First-principles data

## SiGe₃H, sheet
HSE06 hybrid DFT results
E_vac − E_CBM: 3.60 eV